Simulation summary

formula, space group, functional, remark, result
Hf2MoCu, P4/mmm, PET-MAD-S 1.6 (machine-learned potential), -, elastic tensor component C44 55.22 GPa; Poisson's ratio (Hill) 0.323; longitudinal wave velocity of the polycrystalline aggregate 3.975 km s⁻¹; transverse sound velocity vt of the polycrystalline aggregate 2.034 km s⁻¹; θD from elastic constants 260.9 K
gallium rhodium fluoride GaRhF6, "R-3, rhombohedral", PET-MAD-S 1.6+D3(BJ) (machine-learned potential), -, elastic tensor component C44 67.65 GPa; Poisson's ratio (Hill) 0.210; longitudinal wave velocity of the polycrystalline aggregate 4.716 km s⁻¹; transverse sound velocity vt of the polycrystalline aggregate 2.856 km s⁻¹; θD from elastic constants 417.7 K
AgCuGa intermetallic, "P-6m2, hexagonal", SevenNet-0 (machine-learned potential), -, elastic tensor component C44 7.86 GPa; Poisson's ratio (Hill) 0.434; longitudinal wave velocity of the polycrystalline aggregate 3.519 km s⁻¹; transverse sound velocity vt of the polycrystalline aggregate 1.199 km s⁻¹; θD from elastic constants 163.0 K
ordered Cs0.5K0.5Br, "Fm-3m, cubic", LDA, -, elastic tensor component C44 6.80 GPa; Poisson's ratio (Hill) 0.316; longitudinal wave velocity of the polycrystalline aggregate 2.850 km s⁻¹; transverse sound velocity vt of the polycrystalline aggregate 1.478 km s⁻¹; θD from elastic constants 155.0 K
Cu8Ag intermetallic, "I4/mmm, tetragonal", EAM (force field), -, elastic tensor component C44 49.46 GPa; Poisson's ratio (Hill) 0.405; longitudinal wave velocity of the polycrystalline aggregate 4.014 km s⁻¹; transverse sound velocity vt of the polycrystalline aggregate 1.605 km s⁻¹; θD from elastic constants 232.9 K
MgCdPt2O6, R3, MACE-MPA-0+D3(BJ) (machine-learned potential), -, elastic tensor component C44 67.50 GPa; Poisson's ratio (Hill) 0.355; longitudinal wave velocity of the polycrystalline aggregate 5.269 km s⁻¹; transverse sound velocity vt of the polycrystalline aggregate 2.498 km s⁻¹; θD from elastic constants 372.2 K
SrYSi, P4/nmm, MACE-MPA-0 (machine-learned potential), -, elastic tensor component C44 17.45 GPa; Poisson's ratio (Hill) 0.311; longitudinal wave velocity of the polycrystalline aggregate 3.940 km s⁻¹; transverse sound velocity vt of the polycrystalline aggregate 2.064 km s⁻¹; θD from elastic constants 221.8 K
NbIrTiAl intermetallic, "F-43m, cubic", HSE06, not the ground state, elastic tensor component C44 117.2 GPa; largest atomic spin magnetic moment 1.794 μ_B; Poisson's ratio (Hill) 0.279; longitudinal wave velocity of the polycrystalline aggregate 5.885 km s⁻¹; transverse sound velocity vt of the polycrystalline aggregate 3.260 km s⁻¹; θD from elastic constants 432.8 K
lithium zinc nitride LiZnN, "R3m, rhombohedral", PET-OMat-S (machine-learned potential), -, elastic tensor component C44 19.98 GPa; Poisson's ratio (Hill) 0.297; longitudinal wave velocity of the polycrystalline aggregate 4.490 km s⁻¹; transverse sound velocity vt of the polycrystalline aggregate 2.415 km s⁻¹; θD from elastic constants 347.4 K
ordered Hg0.25Mg0.75S0.75Se0.25, "R3m, rhombohedral", PET-OMAD-S (machine-learned potential), -, elastic tensor component C44 13.37 GPa; Poisson's ratio (Hill) 0.372; longitudinal wave velocity of the polycrystalline aggregate 4.362 km s⁻¹; transverse sound velocity vt of the polycrystalline aggregate 1.971 km s⁻¹; θD from elastic constants 229.2 K
magnesium cobalt phosphide MgCo2P2, "I4/mmm, tetragonal", SevenNet-l3i5 (machine-learned potential), -, elastic tensor component C44 35.42 GPa; Poisson's ratio (Hill) 0.360; longitudinal wave velocity of the polycrystalline aggregate 6.406 km s⁻¹; transverse sound velocity vt of the polycrystalline aggregate 2.996 km s⁻¹; θD from elastic constants 429.3 K
Mn2Mo intermetallic, "I4/mmm, tetragonal", PET-OMat-S (machine-learned potential), -, elastic tensor component C44 60.23 GPa; Poisson's ratio (Hill) 0.351; longitudinal wave velocity of the polycrystalline aggregate 5.196 km s⁻¹; transverse sound velocity vt of the polycrystalline aggregate 2.489 km s⁻¹; θD from elastic constants 354.8 K
In2Al3P4Sb, R3m, PET-OMat-S (machine-learned potential), -, elastic tensor component C44 29.63 GPa; Poisson's ratio (Hill) 0.278; Vickers hardness (empirical model) 4.946 GPa; longitudinal wave velocity of the polycrystalline aggregate 5.344 km s⁻¹; transverse sound velocity vt of the polycrystalline aggregate 2.963 km s⁻¹; θD from elastic constants 337.2 K
Sc4MgAg intermetallic, "P4/mmm, tetragonal", MACE-MPA-0 (machine-learned potential), -, elastic tensor component C44 47.49 GPa; Poisson's ratio (Hill) 0.284; longitudinal wave velocity of the polycrystalline aggregate 4.706 km s⁻¹; transverse sound velocity vt of the polycrystalline aggregate 2.584 km s⁻¹; θD from elastic constants 301.3 K
CoNi3, I4/mmm, EAM (force field), -, elastic tensor component C44 118.8 GPa; Poisson's ratio (Hill) 0.307; longitudinal wave velocity of the polycrystalline aggregate 5.666 km s⁻¹; transverse sound velocity vt of the polycrystalline aggregate 2.991 km s⁻¹; θD from elastic constants 448.1 K
strontium silver selenide SrAg2Se2, "P-3m1, trigonal", MACE-MPA-0 (machine-learned potential), -, elastic tensor component C44 12.50 GPa; Poisson's ratio (Hill) 0.342; longitudinal wave velocity of the polycrystalline aggregate 3.378 km s⁻¹; transverse sound velocity vt of the polycrystalline aggregate 1.655 km s⁻¹; θD from elastic constants 188.2 K
Pd2SrGeP, "I4mm, tetragonal", MACE-MPA-0 (machine-learned potential), -, elastic tensor component C44 40.07 GPa; Poisson's ratio (Hill) 0.326; longitudinal wave velocity of the polycrystalline aggregate 4.114 km s⁻¹; transverse sound velocity vt of the polycrystalline aggregate 2.091 km s⁻¹; θD from elastic constants 261.0 K
In6NP5, "P3m1, trigonal", PBEsol, -, elastic tensor component C44 27.82 GPa; Poisson's ratio (Hill) 0.310; Vickers hardness (empirical model) 4.676 GPa; longitudinal wave velocity of the polycrystalline aggregate 4.734 km s⁻¹; transverse sound velocity vt of the polycrystalline aggregate 2.485 km s⁻¹; θD from elastic constants 288.2 K
TiVMoPt, F-43m, SG4, -, elastic tensor component C44 93.67 GPa; free-carrier plasma energy averaged over all directions 3.805 eV; direction-averaged resistivity scaling figure of merit (ρ0λ) 10.03 10⁻¹⁶ Ω m²; Poisson's ratio (Hill) 0.318; longitudinal wave velocity of the polycrystalline aggregate 5.665 km s⁻¹; transverse sound velocity vt of the polycrystalline aggregate 2.929 km s⁻¹
TaCu3S3Se, "R3m, rhombohedral", PET-MAD-S 1.6 (machine-learned potential), -, elastic tensor component C44 30.73 GPa; Poisson's ratio (Hill) 0.246; longitudinal wave velocity of the polycrystalline aggregate 3.622 km s⁻¹; transverse sound velocity vt of the polycrystalline aggregate 2.101 km s⁻¹; θD from elastic constants 250.7 K
Mg6RhIn2, P-62m, MACE-MPA-0 (machine-learned potential), -, elastic tensor component C44 17.61 GPa; Poisson's ratio (Hill) 0.294; longitudinal wave velocity of the polycrystalline aggregate 4.130 km s⁻¹; transverse sound velocity vt of the polycrystalline aggregate 2.231 km s⁻¹; θD from elastic constants 267.9 K
lutetium scandium indium nitride LuSc2InN4, "P4/mmm, tetragonal", PET-MAD-S 1.6 (machine-learned potential), -, elastic tensor component C44 149.0 GPa; Poisson's ratio (Hill) 0.195; longitudinal wave velocity of the polycrystalline aggregate 7.101 km s⁻¹; transverse sound velocity vt of the polycrystalline aggregate 4.370 km s⁻¹; θD from elastic constants 624.6 K
ytterbium bismuth telluride Yb2BiTe, "R-3m, rhombohedral", SevenNet-l3i5 (machine-learned potential), -, elastic tensor component C44 17.96 GPa; Poisson's ratio (Hill) 0.371; longitudinal wave velocity of the polycrystalline aggregate 2.275 km s⁻¹; transverse sound velocity vt of the polycrystalline aggregate 1.031 km s⁻¹; θD from elastic constants 107.7 K
zinc hafnium oxide Zn6HfO8, "Fm-3m, cubic", PBEsol, -, elastic tensor component C44 70.47 GPa; Poisson's ratio (Hill) 0.335; longitudinal wave velocity of the polycrystalline aggregate 5.591 km s⁻¹; transverse sound velocity vt of the polycrystalline aggregate 2.784 km s⁻¹; θD from elastic constants 422.5 K